DFT results

According to r2SCAN, a Zn atom (bonded to 4 O; 3.70 Å from the defect) at an O vacancy (charge +2; the missing O was bonded to 1 In, 1 Ga and 1 Zn; nearest metals Ga at 2.1 Å, In at 2.5 Å, Zn at 2.5 Å, In at 3.3 Å and Ga at 3.4 Å) in amorphous InGaZnO4 of low density (4.75 g/cm³) (remark: not checked against measurements; a learned potential made the glass; without the cell's charged background, about 0.2 eV higher per unit of positive charge; with the core hole its sign may differ) has a Zn 1s BE shift (initial state only) vs. mean Zn BE of the defect-free film of -0.15 eV and a Zn 1s binding energy shift in the initial-state approximation, relative to the same atom without the defect of 0.20 eV.

At the r2SCAN level, a Zn atom (bonded to 4 O; 3.08 Å from the defect) at an O vacancy holding two H (charge 0; as two H on metals; the missing O was bonded to 2 In and 2 Zn; nearest metals Zn at 1.9 Å, Zn at 2.3 Å, In at 2.4 Å, In at 2.6 Å and Zn at 2.7 Å) in In-Zn-O in the amorphous phase (In:Zn at. ratio 1:3) (remark: not checked against measurements; a learned potential made the glass; includes a lasting rearrangement of the glass; with the core hole its sign may differ) shows a Zn 1s BE shift (initial state only) vs. mean Zn BE of the defect-free film of -0.04 eV and a Zn 1s binding energy shift in the initial-state approximation, relative to the same atom without the defect of 0.17 eV.

According to r2SCAN, a Zn atom (bonded to 4 O; 3.56 Å from the defect) at an O vacancy (charge +2; the missing O was bonded to 1 Ga and 2 Zn; nearest metals Zn at 1.9 Å, Ga at 2.4 Å, Zn at 2.5 Å, Ga at 2.8 Å and Zn at 3.6 Å) in amorphous oxide with a metal composition of In:Ga:Zn = 1:3:6 (remark: not checked against measurements; a learned potential made the glass; without the cell's charged background, about 0.2 eV higher per unit of positive charge; with the core hole its sign may differ) has a Zn 1s BE shift (initial state only) vs. mean Zn BE of the defect-free film of 0.53 eV and a Zn 1s binding energy shift in the initial-state approximation, relative to the same atom without the defect of -0.05 eV.

According to r2SCAN, a Zn atom (bonded to 4 O; 2.29 Å from the defect) at interstitial H (charge +1; as a hydroxyl; nearest metals Zn at 2.3 Å, In at 2.6 Å, In at 2.7 Å, In at 2.7 Å and Zn at 3.0 Å) in amorphous In-Ga-Zn oxide (In:Ga:Zn = 5:1:3) (remark: not checked against measurements; a learned potential made the glass; without the cell's charged background, about 0.2 eV higher per unit of positive charge; with the core hole its sign may differ) has a Zn 1s BE shift (initial state only) vs. mean Zn BE of the defect-free film of 0.33 eV and a Zn 1s binding energy shift in the initial-state approximation, relative to the same atom without the defect of 0.33 eV.

According to r2SCAN, a Zn atom (bonded to 3 O; to 4 O without the defect; 1.72 Å from the defect) at an O vacancy (charge 0; the missing O was bonded to 1 In and 3 Zn; nearest metals Zn at 1.5 Å, Zn at 1.7 Å, In at 1.9 Å, Zn at 2.5 Å and Zn at 3.6 Å) in amorphous oxide with a metal composition of In:Ga:Zn = 1:1:4 (remark: not checked against measurements; a learned potential made the glass; with the core hole its sign may differ) has a Zn 1s BE shift (initial state only) vs. mean Zn BE of the defect-free film of 0.49 eV and a Zn 1s binding energy shift in the initial-state approximation, relative to the same atom without the defect of 0.69 eV.

At the r2SCAN level, a Zn atom (bonded to 3 O and 1 H; to 4 O without the defect; 2.13 Å from the defect) at an O vacancy holding one H (charge -1; as H on metal; the missing O was bonded to 1 In, 1 Ga and 1 Zn; nearest metals Zn at 1.8 Å, In at 1.8 Å, In at 2.8 Å, In at 2.9 Å and Ga at 3.1 Å) in amorphous oxide with a metal composition of In:Ga:Zn = 4:2:3 (remark: not checked against measurements; a learned potential made the glass; metals trap two of the electrons, and in HSE06 such forms are almost never as stable as charge +1; without the cell's charged background, about 0.2 eV higher per unit of positive charge; with the core hole its sign may differ) shows a Zn 1s BE shift (initial state only) vs. mean Zn BE of the defect-free film of 0.48 eV and a Zn 1s binding energy shift in the initial-state approximation, relative to the same atom without the defect of 0.52 eV.

At the r2SCAN level, a Zn atom (bonded to 4 O; 3.58 Å from the defect) at an O vacancy (charge 0; the missing O was bonded to 2 In and 1 Ga; nearest metals Ga at 1.5 Å, In at 1.8 Å, In at 2.5 Å, Ga at 3.4 Å and Zn at 3.5 Å) in amorphous oxide with a metal composition of In:Ga:Zn = 3:1:2 (remark: not checked against measurements; a learned potential made the glass; with the core hole its sign may differ) shows a Zn 1s BE shift (initial state only) vs. mean Zn BE of the defect-free film of 0.09 eV and a Zn 1s binding energy shift in the initial-state approximation, relative to the same atom without the defect of -0.17 eV.

According to r2SCAN, a Zn atom (bonded to 4 O; 3.16 Å from the defect) at an O vacancy (charge +2; the missing O was bonded to 1 Ga and 2 Zn; nearest metals Zn at 1.9 Å, Zn at 2.1 Å, Ga at 2.6 Å, Ga at 3.1 Å and Zn at 3.2 Å) in amorphous oxide with a metal composition of In:Ga:Zn = 1:1:2 (remark: not checked against measurements; a learned potential made the glass; without the cell's charged background, about 0.2 eV higher per unit of positive charge; with the core hole its sign may differ) has a Zn 1s BE shift (initial state only) vs. mean Zn BE of the defect-free film of -0.09 eV and a Zn 1s binding energy shift in the initial-state approximation, relative to the same atom without the defect of -0.09 eV.

According to r2SCAN, a Zn atom (bonded to 5 O; 2.82 Å from the defect) at interstitial H (charge +1; as a hydroxyl; nearest metals Ga at 2.3 Å, Zn at 2.5 Å, Ga at 2.5 Å, Ga at 2.5 Å and Zn at 2.8 Å) in amorphous In-Ga-Zn oxide (In:Ga:Zn = 1:4:1) (remark: not checked against measurements; a learned potential made the glass; without the cell's charged background, about 0.2 eV higher per unit of positive charge; with the core hole its sign may differ) has a Zn 1s BE shift (initial state only) vs. mean Zn BE of the defect-free film of 0.52 eV and a Zn 1s binding energy shift in the initial-state approximation, relative to the same atom without the defect of 0.13 eV.

According to r2SCAN, a Zn atom (bonded to 4 O; 2.90 Å from the defect) at interstitial H (charge -1; as a hydroxyl; nearest metals Ga at 2.4 Å, Ga at 2.4 Å, Zn at 2.9 Å, Ga at 2.9 Å and Ga at 3.3 Å) in amorphous Ga-Zn oxide (Ga:Zn = 5:1) (remark: not checked against measurements; a learned potential made the glass; metals trap two of the electrons, and in HSE06 such forms are almost never as stable as charge +1; without the cell's charged background, about 0.2 eV higher per unit of positive charge; with the core hole its sign may differ) has a Zn 1s BE shift (initial state only) vs. mean Zn BE of the defect-free film of -0.79 eV and a Zn 1s binding energy shift in the initial-state approximation, relative to the same atom without the defect of -0.72 eV.

At the r2SCAN level, a Zn atom (bonded to 4 O; 3.85 Å from the defect) at an O vacancy (charge +2; the missing O was bonded to 3 In and 1 Zn; nearest metals In at 2.1 Å, Zn at 2.1 Å, In at 2.3 Å, In at 2.7 Å and In at 3.3 Å) in amorphous oxide with a metal composition of In:Ga:Zn = 2:1:2 (remark: not checked against measurements; a learned potential made the glass; without the cell's charged background, about 0.2 eV higher per unit of positive charge; with the core hole its sign may differ) shows a Zn 1s BE shift (initial state only) vs. mean Zn BE of the defect-free film of 0.17 eV and a Zn 1s binding energy shift in the initial-state approximation, relative to the same atom without the defect of 0.25 eV.

According to r2SCAN, a Zn atom (bonded to 4 O; 3.64 Å from the defect) at interstitial H (charge +1; as a hydroxyl; nearest metals Zn at 2.6 Å, Zn at 2.6 Å, In at 2.6 Å, Zn at 2.8 Å and Zn at 2.8 Å) in amorphous oxide with a metal composition of In:Ga:Zn = 5:1:6 (remark: not checked against measurements; a learned potential made the glass; includes a lasting rearrangement of the glass; without the cell's charged background, about 0.2 eV higher per unit of positive charge; with the core hole its sign may differ) has a Zn 1s BE shift (initial state only) vs. mean Zn BE of the defect-free film of 0.18 eV and a Zn 1s binding energy shift in the initial-state approximation, relative to the same atom without the defect of -0.03 eV.

At the r2SCAN level, a Zn atom (bonded to 5 O; 2.77 Å from the defect) at interstitial H (charge +1; as a hydroxyl; nearest metals Ga at 2.4 Å, Zn at 2.8 Å, In at 2.8 Å, In at 3.4 Å and In at 3.5 Å) in amorphous oxide with a metal composition of In:Ga:Zn = 2:3:1 (remark: not checked against measurements; a learned potential made the glass; without the cell's charged background, about 0.2 eV higher per unit of positive charge; with the core hole its sign may differ) shows a Zn 1s BE shift (initial state only) vs. mean Zn BE of the defect-free film of 0.74 eV and a Zn 1s binding energy shift in the initial-state approximation, relative to the same atom without the defect of 0.57 eV.

According to r2SCAN, a Zn atom (bonded to 4 O; 3.34 Å from the defect) at interstitial H (charge +1; as a hydroxyl; nearest metals Zn at 2.4 Å, In at 2.5 Å, In at 2.8 Å, Ga at 2.9 Å and Zn at 2.9 Å) in amorphous In-Ga-Zn oxide (In:Ga:Zn = 1:3:2) (remark: not checked against measurements; a learned potential made the glass; without the cell's charged background, about 0.2 eV higher per unit of positive charge; with the core hole its sign may differ) has a Zn 1s BE shift (initial state only) vs. mean Zn BE of the defect-free film of -0.04 eV and a Zn 1s binding energy shift in the initial-state approximation, relative to the same atom without the defect of 0.06 eV.

At the r2SCAN level, a Zn atom (bonded to 4 O; 3.92 Å from the defect) at an O vacancy holding one H (charge +1; as H on metal; the missing O was bonded to 3 In and 1 Zn; nearest metals In at 1.9 Å, In at 2.5 Å, Zn at 2.6 Å, In at 2.7 Å and In at 3.3 Å) in amorphous oxide with a metal composition of In:Ga:Zn = 2:1:1 (remark: not checked against measurements; a learned potential made the glass; includes a lasting rearrangement of the glass; without the cell's charged background, about 0.2 eV higher per unit of positive charge; with the core hole its sign may differ) shows a Zn 1s BE shift (initial state only) vs. mean Zn BE of the defect-free film of -0.43 eV and a Zn 1s binding energy shift in the initial-state approximation, relative to the same atom without the defect of -0.01 eV.

According to r2SCAN, a Zn atom (bonded to 4 O; 2.35 Å from the defect) at interstitial H (charge -1; as a hydroxyl; nearest metals Zn at 2.3 Å, Zn at 2.4 Å, Ga at 2.5 Å, In at 2.7 Å and In at 3.0 Å) in amorphous oxide with a metal composition of In:Ga:Zn = 1:2:1 (remark: not checked against measurements; a learned potential made the glass; metals trap two of the electrons, and in HSE06 such forms are almost never as stable as charge +1; without the cell's charged background, about 0.2 eV higher per unit of positive charge; with the core hole its sign may differ) has a Zn 1s BE shift (initial state only) vs. mean Zn BE of the defect-free film of 0.07 eV and a Zn 1s binding energy shift in the initial-state approximation, relative to the same atom without the defect of 0.07 eV.